Calculated properties

Within r2SCAN+D4, hexagonal Cu5Al (space group P-62m, #189) is found to have a formation energy of -0.14 eV/atom.
Within r2SCAN+rVV10, V_Se^0 (site 4 of 4) in orthorhombic NbWMo2Se8 (space group Imm2, #44) (supercell size: 24 atoms, reference: pure elements) (remark: doubtful: the cells may differ in a second way, such as a distortion that only some of them made, so their differences needn't come from the stated change) is found to have a defect formation energy of 3.00 eV.
V substituting for Ge in Ag2ZnGeTe4 (space group I-4) (1 in 4) was studied in SevenNet-l3i5 (machine-learned potential), where its energy of substitution equals 0.04 eV.
Within SevenNet-l3i5 (machine-learned potential), the (10-10) facet of trigonal Hf2NbC3 (space group P-3m1, #164) (8.4 Å thick layer) is found to have a specific surface energy of 3.45 J/m².
Within r²SCAN, the (10-10) facet of hexagonal SrCu3Si2 (space group P6_3/mmc, #194) (10.4 Å thick layer) is found to have a specific surface energy of 1.30 J/m².
Within HSE, TiPdIn (space group P63/mmc) is found to have a mean density of states in a window of roughly ±0.2 eV centred on EF of 0.565 states/eV per atom.
Within optB86b-vdW, Zn_Si^0 in tetragonal Zn2SnSiN4 (space group I-4, #82) (40-atom supercell) (remark: doubtful: the moment doesn't fit the electron count, so bands are partly filled on this k-mesh) is found to have a net magnetic moment of the simulation cell (spin only) of 1.187 μB and a maximum atom-resolved spin moment of 0.114 μB.
Within HSE, Si_B (site 4 of 4) in trigonal AlB2P3 (space group P3m1, #156) (25% Si substitution) is found to have a calculated energy gap between occupied and unoccupied states of 0.000 eV.
Within MGGAC, the (100) facet of tetragonal Ta3Al2 (space group P4/mbm, #127) (10.4 Å thick layer) is found to have a mean density of states in a window of roughly ±0.2 eV centred on EF of 0.601 states/eV per atom.
V_In^0 in hexagonal Hf3Ti2In3 (space group P6_3/mcm, #193) (32-atom supercell) was studied in rev-vdW-DF2, where its mean density of states in a window of roughly ±0.4 eV centred on EF equals 1.118 states/eV per atom.
Bi_Se in trigonal MgZn5S5Se (space group P3m1, #156) (1/4 substitution) was studied in LDA (remark: doubtful: the moment doesn't fit the electron count, so bands are partly filled on this k-mesh), where its net magnetic moment of the simulation cell (spin only) equals 0.556 μB and its maximum atom-resolved spin moment equals 0.212 μB.
The (010) facet of orthorhombic TiRh6Al5 (space group Cmmm, #65) (12.6 Å thick layer) was studied in LDA, where its calculated energy band gap equals 0.00 eV.
Within r²SCAN, the (0001) facet of rhombohedral Ag7Cu2 (space group R-3, #148) (13.6 Å thick layer) is found to have a calculated energy band gap of 0.00 eV.
Within r2SCAN+D3(BJ), a vanadium atom occupying a Zr lattice site in tetragonal Zr2Ag3 (space group I4/mmm, #139) (1/10 substitution) is found to have a mean density of states in a window of roughly ±0.4 eV centred on EF of 0.492 states/eV per atom, a spin polarization P close to the Fermi level of 11.26 %, a net magnetic moment of the simulation cell (spin only) of 1.501 μB and a maximum atom-resolved spin moment of 2.354 μB.
Within HSE, orthorhombic ZnGaSnSb3 (space group Imm2, #44) is found to have a mean density of states in a window of roughly ±0.4 eV centred on EF of 0.029 states/eV per atom.
CaInClBr2 (space group Cmcm) was studied in GGA-PBEsol, where its conduction-band effective mass equals 0.52 m0.